DFT-PBE gives Li2Co3NbO8 (#186) (+1.2% [11-20] uniaxial strain) an average lateral strain of -0.375 %. DFT-PBE gives Ca2Hg3Ge (#166) (+2% [11-20] uniaxial strain) an average lateral strain of -0.719 %. DFT-PBEsol predicts that CdMnSeTe (#160) (+2% [0001] uniaxial strain) (remark: not the ground state) has an average lateral strain of -0.586 %. DFT-PBEsol gives Sc3YIn2Ga3N9 (P31m) (-3% uniaxial strain along [1-100]) an average lateral strain of 1.030 %. DFT-r2SCAN gives MgCdSn2O6 (R3) (+3% uniaxial strain along [0001]) an average lateral strain of -0.577 %. PBE+D3(BJ) predicts that ordered Bi2S1.5Te1.5 (#160) (+2% [1-100] uniaxial strain) has an average lateral strain of -0.673 %. DFT-PBEsol gives Mg2Cd4ZnSe7 (#160) (+1% [0001] uniaxial strain) an average lateral strain of -0.306 %. DFT-r2SCAN predicts that Ta2Al3C4 (#194) (+1% [1-100] uniaxial strain) has an average lateral strain of -0.257 %. PBE+D3(BJ) predicts that ordered BiTe0.5Se0.5 (#156) (-4.5% [1-100] uniaxial strain) has an average lateral strain of 1.682 %. DFT-PBE gives MnGe4Se2Te3 (I4mm) (+2% uniaxial strain along [001]) an average lateral strain of -0.158 %. DFT-PBE predicts that Ni3Zn2Al (P4/mmm) (-2.4% uniaxial strain along [110]) has an average lateral strain of 1.100 %. DFT-PBEsol predicts that Zr6FeTe2 (#189) (+1.5% [1-100] uniaxial strain) (remark: doubtful) has an average lateral strain of -0.446 %. DFT-r2SCAN predicts that YAH (YAlO3) (-2.4% [1-100] uniaxial strain) has an average lateral strain of 0.783 %. DFT-PBE predicts that ordered Ga0.5Al0.5N (#123) (-2% [001] uniaxial strain) has an average lateral strain of 0.669 %. DFT-PBEsol predicts that 4H-SiC (#186) (+1.6% [1-100] uniaxial strain) has an average lateral strain of -0.238 %. DFT-PBE gives NiSnAs2 (R3m) (-2% uniaxial strain along [11-20]) an average lateral strain of 0.782 %.